{"formula": "NiHf2N2", "sg": "I4/mmm, #139", "xc": "r²SCAN", "interband ε2 (3 eV)": 7.5, "interband ε2 (5 eV)": 9.1}
{"formula": "BaPtSn2", "sg": "R-3m", "xc": "r²SCAN", "interband ε2 (0.5 eV)": 12, "interband ε2 (0.75 eV)": 9.4, "interband ε2 (1 eV)": 19, "interband ε2 (1.25 eV)": 21, "interband ε2 (1.5 eV)": 16, "interband ε2 (2 eV)": 8.9}
{"formula": "ScZr2Rh3", "sg": "P4/mmm", "xc": "r²SCAN", "interband ε2 (3 eV)": 9.7, "interband ε2 (5 eV)": 13}
{"formula": "La2RhGa2", "sg": "C2/m", "xc": "r²SCAN", "interband ε2 (0.5 eV)": 66, "interband ε2 (0.75 eV)": 44, "interband ε2 (1 eV)": 37, "interband ε2 (1.25 eV)": 29, "interband ε2 (1.5 eV)": 25, "interband ε2 (2 eV)": 15}
{"formula": "Sc2GaAs", "sg": "Cmcm, #63", "xc": "r²SCAN", "interband ε2 (0.5 eV)": 21, "interband ε2 (0.75 eV)": 9.4, "interband ε2 (1 eV)": 12, "interband ε2 (1.25 eV)": 13, "interband ε2 (1.5 eV)": 15, "interband ε2 (2 eV)": 18}
{"formula": "Mo3Al8", "sg": "C2/m, #12", "xc": "r²SCAN", "interband ε2 (0.5 eV)": 3.2, "interband ε2 (0.75 eV)": 6.3, "interband ε2 (1 eV)": 8.8, "interband ε2 (1.25 eV)": 11, "interband ε2 (1.5 eV)": 12, "interband ε2 (2 eV)": 17}
{"formula": "Ba3Pd4Bi4", "sg": "Immm", "xc": "r2SCAN+rVV10", "interband ε2 (3 eV)": 7.8, "interband ε2 (5 eV)": 6.4}
{"formula": "SrGa4", "sg": "I4/mmm", "xc": "r²SCAN", "interband ε2 (0.5 eV)": 42, "interband ε2 (0.75 eV)": 30, "interband ε2 (1 eV)": 18, "interband ε2 (1.25 eV)": 16, "interband ε2 (1.5 eV)": 22, "interband ε2 (2 eV)": 27}
{"formula": "CaGaAs", "sg": "Pnma, #62", "xc": "r²SCAN", "interband ε2 (0.5 eV)": 22, "interband ε2 (0.75 eV)": 9.4, "interband ε2 (1 eV)": 5.1, "interband ε2 (1.25 eV)": 3.7, "interband ε2 (1.5 eV)": 4.0, "interband ε2 (2 eV)": 14}
{"formula": "ScNiAl2", "sg": "Cmcm", "xc": "r²SCAN", "interband ε2 (3 eV)": 11, "interband ε2 (5 eV)": 11}
{"formula": "Sr2Pd2Pt", "sg": "C2/c, #15", "xc": "r²SCAN", "interband ε2 (0.5 eV)": 40, "interband ε2 (0.75 eV)": 24, "interband ε2 (1 eV)": 23, "interband ε2 (1.25 eV)": 20, "interband ε2 (1.5 eV)": 18, "interband ε2 (2 eV)": 14}
{"formula": "η-Ti4Ni2N", "xc": "r²SCAN", "interband ε2 (3 eV)": 25, "interband ε2 (5 eV)": 8.4}
{"formula": "SrRh2As2", "sg": "P4/nmm, #129", "xc": "r²SCAN", "interband ε2 (0.5 eV)": 53, "interband ε2 (0.75 eV)": 39, "interband ε2 (1 eV)": 26, "interband ε2 (1.25 eV)": 27, "interband ε2 (1.5 eV)": 22, "interband ε2 (2 eV)": 10}
{"formula": "CaNi6Al12", "sg": "R-3m, #166", "xc": "r²SCAN", "interband ε2 (3 eV)": 18, "interband ε2 (5 eV)": 7.5}
{"formula": "IrAuIn4", "sg": "P4/mmm, #123", "xc": "r²SCAN", "interband ε2 (3 eV)": 18, "interband ε2 (5 eV)": 5.5}
{"formula": "ScAuAl", "sg": "P-62c, #190", "xc": "r²SCAN", "interband ε2 (0.5 eV)": 33, "interband ε2 (0.75 eV)": 19, "interband ε2 (1 eV)": 34, "interband ε2 (1.25 eV)": 41, "interband ε2 (1.5 eV)": 35, "interband ε2 (2 eV)": 20}
{"formula": "Y8CSe3S3", "sg": "R-3m", "xc": "r²SCAN", "interband ε2 (3 eV)": 4.5, "interband ε2 (5 eV)": 5.9}
{"formula": "Sc4RhAg3", "sg": "P4/mmm, #123", "xc": "r²SCAN", "interband ε2 (3 eV)": 8.1, "interband ε2 (5 eV)": 6.7}
{"formula": "Ni3PdSi4", "sg": "P21/m", "xc": "r²SCAN", "interband ε2 (3 eV)": 14, "interband ε2 (5 eV)": 12}
{"formula": "Ca3Pd2Ga4", "sg": "C2/m, #12", "xc": "r²SCAN", "interband ε2 (3 eV)": 6.5, "interband ε2 (5 eV)": 5.0}
{"formula": "La6Sb3Se2S", "sg": "C2/m, #12", "xc": "r2SCAN+rVV10", "interband ε2 (3 eV)": 7.8, "interband ε2 (5 eV)": 7.3}
{"formula": "Ba2AgZn4Ga3", "sg": "P-4m2, #115", "xc": "r²SCAN", "interband ε2 (0.5 eV)": 78, "interband ε2 (0.75 eV)": 47, "interband ε2 (1 eV)": 34, "interband ε2 (1.25 eV)": 25, "interband ε2 (1.5 eV)": 20, "interband ε2 (2 eV)": 20}
{"formula": "ScZrNi", "sg": "Pnma", "xc": "r²SCAN", "interband ε2 (3 eV)": 17, "interband ε2 (5 eV)": 8.4}
{"formula": "CaGa2Al4", "sg": "Cmmm, #65", "xc": "r²SCAN", "interband ε2 (3 eV)": 20, "interband ε2 (5 eV)": 3.7}
{"formula": "Zr3Ag2Al7", "sg": "R-3m, #166", "xc": "r²SCAN", "interband ε2 (0.5 eV)": 40, "interband ε2 (0.75 eV)": 39, "interband ε2 (1 eV)": 37, "interband ε2 (1.25 eV)": 36, "interband ε2 (1.5 eV)": 31, "interband ε2 (2 eV)": 23}
{"formula": "Ba2IrCuN", "sg": "P4/mmm, #123", "xc": "r2SCAN+rVV10", "interband ε2 (3 eV)": 9.1, "interband ε2 (5 eV)": 3.8}
{"formula": "Zr8Al2C3N3", "sg": "P-3m1, #164", "xc": "r²SCAN", "interband ε2 (3 eV)": 11, "interband ε2 (5 eV)": 7.4}
{"formula": "V4ZnGaC2", "sg": "P-6m2, #187", "xc": "r²SCAN", "interband ε2 (3 eV)": 14, "interband ε2 (5 eV)": 10}
{"formula": "La5In3O", "sg": "I4/mcm", "xc": "r²SCAN", "interband ε2 (0.5 eV)": 58, "interband ε2 (0.75 eV)": 38, "interband ε2 (1 eV)": 37, "interband ε2 (1.25 eV)": 30, "interband ε2 (1.5 eV)": 20, "interband ε2 (2 eV)": 15}
{"formula": "CuAg2", "sg": "I4/mmm, #139", "xc": "r²SCAN", "interband ε2 (3 eV)": 4.4, "interband ε2 (5 eV)": 4.1}
{"formula": "Ba3Bi2CdO9", "sg": "P-3m1, #164", "xc": "r²SCAN", "interband ε2 (3 eV)": 1.6, "interband ε2 (5 eV)": 2.4}
{"formula": "Mg6AuIn2", "sg": "P-62m", "xc": "r²SCAN", "interband ε2 (0.5 eV)": 78, "interband ε2 (0.75 eV)": 60, "interband ε2 (1 eV)": 48, "interband ε2 (1.25 eV)": 39, "interband ε2 (1.5 eV)": 49, "interband ε2 (2 eV)": 24}